Computed values

With DFT (r2SCAN), we obtain for H_i–Au_Si in diamond cubic Si in Fd-3m, #227 (net spin 1 μB at charge +1 and 2 μB at charge 0) (remark: the spin is unsure; such values missed their lab check) an emission width at 0 K (electron capture at charge +1) of 0.09 eV.